Computed values

gas-phase dissociation MgCp2 → MgCp + Cp; PBE0-D3(BJ)//ωB97X-D3(BJ) (remark: not checked against measurements); bond dissociation energy at 0 K 3.32 eV
the gas-phase dissociation SnMe3Cl → SnMe3 + Cl; PBE0-D3(BJ)//ωB97X-D3(BJ) (remark: not checked against measurements); bond dissociation energy at 0 K 4.23 eV
gas-phase dissociation Sb(OEt)2 → Sb(OEt) + OEt; ωB97M-V//ωB97X-D3(BJ) (remark: not checked against measurements; a structure keeps a stray imaginary mode); bond dissociation energy at 0 K 2.81 eV
unimolecular decomposition of SbF₂Cl(g) to SbFCl(g) and F(g); r²SCAN-D4//ωB97X-D3(BJ) (remark: not checked against measurements); bond dissociation energy at 0 K 4.80 eV